Formula & Space group & System & Functional & Remark & Result \\
\hline
MoO$_{2}$Cl$_{2}$* → MoO$_{2}$Cl* + Cl* on the Si-terminated tetragonal MoSi$_{2}$(112) surface & - & - & optB88-vdW//rev-vdW-DF2 & this method puts whole depositions too far uphill; the surface itself rearranges & energy change of the surface reaction, each species adsorbed on its own -0.99 eV \\
polar orthorhombic (Pca21) ZrO2 with Sb on 6.25% of the cation sites and compensating vacancies on 1.56% of the O sites & - & stress-free, one quasi-random Zr30Sb2O63 cell & PBEsol & not checked against measurements & lattice parameter a 5.281 Å; unit-cell dimension along the b axis 5.060 Å; lattice parameter c 5.090 Å \\
gas-phase dissociative attachment (e + Fe(OH)$_{2}$ → OH + Fe(OH)⁻) & - & - & PBE0-D3(BJ)//ωB97X-D3(BJ) & not checked against measurements & thermochemical threshold at 0 K 3.35 eV \\
dissociation of adsorbed CCCC into 2 adsorbed C2 on the Ni/Si-terminated NiSi(111) surface & - & - & harmonic transition-state theory on optB88-vdW//rev-vdW-DF2 & the same calculation in rev-vdW-DF2 missed its lab check on barriers; the saddle has no imaginary mode on a rigid slab & base-10 logarithm of the forward reaction rate constant in s⁻¹ at 200 °C -1.9; base-10 logarithm of the forward reaction rate constant in s⁻¹ at 300 °C 0.9; base-10 logarithm of the forward reaction rate constant in s⁻¹ at 400 °C 2.8; log10 of the reverse rate constant in s⁻¹ at 300 °C, per site at unit coverages -0.9 \\
Al3Sc & Pm-3m & Ni on Sc's site at the antiphase boundary on (111), with a shift of 1/2[1-10] & r2SCAN (VASP) & - & Q$_{Bader}$(Ni), site nearest the fault plane -1.7 e; distance from Ni on the site closest to the fault plane to its nearest Al neighbor 2.457 Å; distance of the Ni atom from its nominal position when occupying the site nearest the fault plane 0.52 Å; net atomic charge of Ni from Bader analysis, far from the fault -2.1 e; shortest Ni–Al bond length far from the fault 2.396 Å; off-center displacement of Ni far from the fault 0.78 Å \\
surface reaction CH$_{2}$C(O)CHC(C)O_ads → CC(O)CHCO_ads + CH$_{2}$_ads over Co(0001) & - & - & harmonic transition-state theory on r2SCAN+rVV10//rev-vdW-DF2 & the same calculation in rev-vdW-DF2 missed its lab check on barriers; its magnetic state may differ from rev-vdW-DF2's & base-10 logarithm of the forward reaction rate constant in s⁻¹ at 200 °C -0.2; base-10 logarithm of the forward reaction rate constant in s⁻¹ at 300 °C 2.2; base-10 logarithm of the forward reaction rate constant in s⁻¹ at 400 °C 3.9; log10 of the reverse rate constant in s⁻¹ at 300 °C, per site at unit coverages 11.9 \\
B-Ta$_{2}$O$_{5}$ & - & hydrogen interstitial & DD-RSH-CAM & a lower state may be missing; a charge may not be stable; not checked against measurements & ZPL position for hole capture by a center of charge 0 5.02 eV; lattice reorganization energy λ (h⁺ capture, initial q = 0) 0.85 eV; mean energy of the phonons coupled to hole capture by a centre of charge 0 93 meV; lower-bound Huang-Rhys factor for capture of a hole by the defect with charge 0 9.2; classical energy barrier for hole capture by multiphonon emission at charge 0 5.08 eV; peak emission energy E$_{em}$ for hole capture at charge 0 (if radiative) 4.17 eV \\
Ru(0001) with 1.0 F per nm² on its terrace & - & etch step *RuO2 + *F → RuO2F(g) (the Ru is an adatom, and takes F from the terrace), 1.01 nm² cell & rev-vdW-DF2//r2SCAN+rVV10 & not checked against measurements; the open-shell product is less sure & overall reaction energy to the desorbed products 4.37 eV; energy change on desorption of the gaseous product 4.65 eV \\
oxygen vacancy near the a-HfO$_{2}$/a-InGaZn$_{4}$O$_{7}$ interface & - & 2.9 Å into the amorphous InGaZn4O7 from interface 2, at a site bonded to 1 Ga + 3 Zn, Fermi level at the VBM of amorphous InGaZn4O7, against O2 molecules & HSE06 & one site in one model; not checked against measurements & defect formation energy in charge state +1 0.90 eV; defect formation energy in charge state 0 3.69 eV \\
bare Ir(111) slab & - & Ru atom (bonded to 4 O, and to Ir of the surface) of intact adsorbed RuO4, coverage 0.98 per nm² & r2SCAN+rVV10 & at best metastable, as a reacted form is lower & shortest Ru–O bond 1.67 Å; maximum Ru–O bond length 1.92 Å; length of the Ru-Ir bond to the substrate 2.56 Å; height relative to the topmost heavy atom of the surface before adsorption 2.3 Å \\
complex of PtHCl(CO)2 with BH2Cl formed when PtCl2(CO)2 and BH3 exchange ligands in the gas phase & - & singlet state & r2SCAN-D4//ωB97X-D3(BJ) & not checked against measurements & relative enthalpy ΔH at 298 K (isolated reactants taken as zero) -103.5 kJ/mol \\
Si-H oxidation step for SiGe in aqueous PAA (peracetic acid) modeled with the SiH$_{2}$(GeH$_{3}$)-H cluster & - & 3 further explicit waters, etchant at 1 mol/L, multistep oxidation & ωB97M-V/C-PCM//B3LYP-D4 & this method missed its lab check & overall free-energy barrier ΔG‡ (25 °C, largest climb from the reactants or any earlier minimum) 145.8 kJ/mol; per-bond log10 TST rate (rate in s⁻¹) for 1 M etchant at T = 25 °C -12.7 \\
amorphous TiO2 with 4.1 OH per nm² & - & reaction O-H* + MoO2Cl2 → O-MoO2Cl* + HCl at a full inhibitor layer of butylphosphonic acid (bound by BuPO3H2 + OH* → PC4H10O3* + H2O; 3.4 per nm²), 1.46 nm² cell, gas at 10 Pa & transition-state theory on ωB97M-V//r2SCAN+rVV10 & not checked against measurements; a higher saddle may lie on the way; an unconfirmed saddle; one patch of a glass that a learned potential made; with estimated vibrations & lg(k/s⁻¹) for the reaction starting from the adsorbed state, 400 °C -8.6 \\
amorphous Al2O3 with 7.2 OH per nm² & - & reaction O-H* + Mo(NtBu)2(NMe2)2 → O-Mo(NtBu)(NHtBu)(NMe2)2* (Mo(NtBu)2(NMe2)2 = bis(tert-butylimido)bis(dimethylamido)molybdenum), 2.22 nm² cell & optB88-vdW//r2SCAN+rVV10 & r2SCAN+rVV10 missed its lab check on barriers; a lower path may exist; a proton moves first, over the path's highest saddle; one patch of a glass that a learned potential made; the slab has a lower form & transition-state energy (relative to the separated reactants, after a proton's move) -1.71 eV; transition-state energy of a proton's move on adsorption (relative to the separated reactants) -1.55 eV \\
amorphous SiO$_{2}$ surface bearing 4.1 OH groups per nm² & - & reaction [C11H19O2]* + RuO4 → [C11H19O2]O2RuO2* at a full inhibitor layer of 2,2,6,6-tetramethyl-3,5-heptanedione (enol) (bound by Hthd + OH* → C11H19O2* + H2O; 1.4 per nm²), 1.45 nm² cell, gas at 10 Pa & transition-state theory on optB88-vdW//r2SCAN+rVV10 & not checked against measurements; one patch of a glass that a learned potential made; the reference layer relaxed to a lower form; the slab has a lower form; with estimated vibrations & Arrhenius E$_{a}$ of the reaction from the adsorbed state at 250 °C 0.55 eV; lg(k/s⁻¹) for the reaction starting from the adsorbed state, 250 °C 6.4; log10(k_−1/s⁻¹) for the reverse step at 250 °C 2.4; log10 of the forward rate per site in s⁻¹ at 250 °C, ignoring the reverse reaction -0.7 \\
interstitial H in amorphous In-Ga oxide (In:Ga = 3:1) & - & 180-atom sample no. 1 & HSE06 (relaxed in HSE06) + transition-state theory with r2SCAN prefactors & a learned potential made the glass; the activation energy is too high, to judge by measurements & Arrhenius E$_{a}$ of defect diffusivity D, charge +1, 100–400 °C 1.23 eV; lg(D$_{0}$ / cm² s⁻¹), charge state +1, Arrhenius fit over 100–400 °C -1.3 \\
formation of CH$_{3}$O* and H* from CH$_{3}$OH* on the Mo/N-terminated β-Mo$_{2}$N(001) slab & - & - & harmonic transition-state theory on r2SCAN+rVV10//rev-vdW-DF2 & the same calculation in rev-vdW-DF2 missed its lab check on barriers & base-10 logarithm of the forward reaction rate constant in s⁻¹ at 200 °C 8.9; base-10 logarithm of the forward reaction rate constant in s⁻¹ at 300 °C 9.5; base-10 logarithm of the forward reaction rate constant in s⁻¹ at 400 °C 10.0; log10 of the reverse rate constant in s⁻¹ at 300 °C, per site at unit coverages 1.5; log10 of the reactive sticking probability at 300 °C 0.0 \\
the aqueous cleavage of the Si-N bond of Si(NH2)3-NH2 (a cluster model of silicon nitride) by water (helped by NH4⁺) & - & 3 further explicit waters, etchant at 1 mol/L, associative path & ωB97M-V/SMD//B3LYP-D4 & this method missed its lab check; ωB97M-V's Si-N barriers are far below those from measured etch rates & overall free-energy barrier ΔG‡ (25 °C, largest climb from the reactants or any earlier minimum) 41.3 kJ/mol; per-bond log10 TST rate (rate in s⁻¹) for 1 M etchant at T = 25 °C 5.6; log_10 of the second-order transition-state theory rate constant per bond in M⁻¹ s⁻¹ (25 °C, dilute limit) 5.6 \\
the aqueous oxidation of the Si-Si bond of SiH(SiH3)(OH)-SiH3 (a cluster model of silicon) by H2O2 & - & 3 further explicit waters, etchant at 1 mol/L, an alternative to the lowest path found, multistep oxidation & ωB97M-V/SMD//B3LYP-D4 & this method missed its lab check & overall free-energy barrier ΔG‡ (25 °C, largest climb from the reactants or any earlier minimum) 112.0 kJ/mol \\
orthorhombic HfSi$_{2}$ & Cmcm & 0.2 at.% excess Si & PBEsol + transition-state theory with r2SCAN vibrations & the same calculation in r2SCAN missed its lab check on diffusion in compounds; a lower path may exist & diffusion activation energy Q of Si in the c direction at 300 °C (net atomic transport, not tracer) 1.59 eV; log10 D_Si (cm²/s) at 100 °C, ∥ c, net transport, not tracer -23.7; log10 D_Si (cm²/s) at 300 °C, ∥ c, net transport, not tracer -16.2; log10 D_Si (cm²/s) at 400 °C, ∥ c, net transport, not tracer -14.1 \\
adsorbate-free Au(111) surface & - & ordered monolayer of the phosphonic acid C4H11O3P (R-PO(OH)2 → RPO3H* + ½ H2, R = butyl) & r2SCAN+rVV10 on rev-vdW-DF2 geometries & this kind of calculation missed its lab check; without the herringbone reconstruction & packing density with the lowest energy per molecule among 3.43, 3.92 and 4.58 4.58 molecules/nm² \\
romarchite (SnO) & - & tungsten interstitial & r2SCAN+rVV10 with HSE06 band edges & an unsure finite-size correction; a lower state may be missing; spin-orbit coupling matters here, and is left out; less sure for a partly filled d or f shell; this method missed its lab check & donor level (+/0) above E$_{v}$ 0.22 eV; donor level (+/0) below E$_{c}$ 0.06 eV \\
amorphous InGaO_x (In/Ga = 1/5) & - & In atom (neighbours O at 2.07, 2.09, 2.10, 2.17 and 2.34 Å; nearest metal Ga at 3.26 Å; 5.02 Å from the defect) at an O vacancy (charge +1; the missing O was bonded to 1 In and 2 Ga; nearest metals Ga at 1.5 Å, Ga at 2.5 Å, In at 2.6 Å, In at 3.4 Å and Ga at 3.6 Å) & HSE06 on r2SCAN geometries & a learned potential made the glass; this form is never the stable one in HSE06 & s contribution to the local spin moment in the PAW sphere 0.004 electrons; l = 1 projected spin population in the atom's PAW augmentation sphere 0.003 electrons; atomic d spin population ρ$_{d}$ within the PAW radius 0.001 electrons \\
the gas-phase reaction SeH(CF3) → SeH + CF3 & - & - & PBE0-D3(BJ) & - & Se-C bond length to the leaving ligand in the reactant 1.957 Å; Σ(Wiberg-Mayer bond orders) to the leaving ligand 0.97; reciprocal of the compliance constant of the bond that breaks 253 N/m; Bader fragment charge of the leaving ligand before dissociation -0.21 e; electronic dissociation energy to unrelaxed fragments 287 kJ/mol \\
gas-phase dissociative electron attachment e⁻ + 1,3-C4H6 → CH2CHCHCH⁻ + H & - & parent molecule: 1,3-butadiene & r2SCAN-D4//ωB97X-D3(BJ) & not checked against measurements & thermochemical threshold at 0 K 3.61 eV \\
substitutional ruthenium on an tantalum site in a-Ta$_{50}$C$_{25}$N$_{25}$ & - & mean over sites & RPBE on r2SCAN geometries & not checked against measurements; a learned potential made the glass; sites were chosen for an easy hop of the host's atom & energy gained on bringing a Ta vacancy from far away to a neighbouring site -0.58 eV \\
gas-phase reaction YCl2I → YCl2 + I & - & - & a collision-limit estimate on CCSD(T)//PBE0-D3(BJ) & not checked against measurements & log₁₀ of the upper-bound high-pressure-limit rate coefficient in s⁻¹ at 200 °C -24.9; log₁₀ of the upper-bound high-pressure-limit rate coefficient in s⁻¹ at 300 °C -17.7; log₁₀ of the upper-bound high-pressure-limit rate coefficient in s⁻¹ at 400 °C -12.6 \\
hydrogenated a-Si containing 10 atomic percent hydrogen (represented by H$_{12}$Si$_{108}$) & - & one triplet O2 molecule, at one cell's bottleneck, centred 1.32 Å from the nearest atom of the undisturbed glass, closest contact O to H 2.11 Å & r2SCAN on r2SCAN+rVV10 geometries & not checked against measurements; a learned potential made the glass; the search can miss sites where the gas takes an electron or reacts; for the intact gas, which may also react with the glass; the gas reacts beyond the saddle; another electronic state may be lower & percolation barrier for permeation through the glass, measured from the free gas 1.44 eV; migration energy E$_{m}$ (deepest site to the peak of the lowest-barrier path across the glass) 1.26 eV \\
β-Si3N4(0001) with 6.0 OH and 6.0 NH per nm², carrying the product of O-H* + MoF6 → O-MoF5* + HF & - & reaction MoF5* + H2 → MoHF4* + HF, 1.50 nm² cell, gas at 10 Pa & transition-state theory on r2SCAN+rVV10 & not checked against measurements; the slab has a lower form & Arrhenius E$_{a}$ of the reaction from the adsorbed state at 250 °C 1.36 eV; log10 of the forward prefactor in s⁻¹ at 250 °C, with the adsorbed state as the initial state 9.9; lg(k/s⁻¹) for the reaction starting from the adsorbed state, 250 °C -3.2; log10(k_−1/s⁻¹) for the reverse step at 250 °C 6.8; Arrhenius activation energy of the gaseous product's desorption step, 250 °C 0.58 eV; log10 of the prefactor of desorption of the gaseous product in s⁻¹ at 250 °C 16.0 \\
an O vacancy in amorphous In-Ga oxide (In:Ga = 1:1) & - & 180-atom sample no. 4, Fermi level at the conduction band minimum, against ½O2 & DD-PBE0 & a learned potential made the glass; not checked against measurements; corrected for the glass's own relaxation & formation plus migration energy for long-range diffusion, from the lowest-energy site, charge state +2 4.54 eV \\
heavily B-doped Si$_{3}$Ge (P-4m2) with 1.56% substitution on the Ge sublattice (1.9×10²⁰ cm⁻³) & - & ordered alloy, periodic array of neutral dopants, at the undoped r2SCAN lattice, no spin-orbit coupling & LAK on r2SCAN geometries & not checked against measurements & ΔE$_{V}$ on doping (host-core aligned) 0.022 eV; VBM spectral weight 99 %; B contribution to the valence band maximum 0.8 %; shift of the conduction band minimum on doping, referenced to the host atomic cores 0.021 eV; remaining spectral weight at the bottom of the conduction band 99 %; boron character of the conduction band edge 0.2 % \\
neutral Ag atom interacting with a neutral Os atom in vacuum & - & lowest electronic state found, relative to the separate atoms & scalar-relativistic PBE0 & not checked against measurements; lacks spin-orbit coupling, which matters here & pair interaction energy at an interatomic distance of 1.8 Å 6.980 eV; pair interaction energy at an interatomic distance of 2 Å 1.914 eV; pair interaction energy at an interatomic distance of 2.2 Å -0.297 eV; pair interaction energy at an interatomic distance of 2.4 Å -1.106 eV \\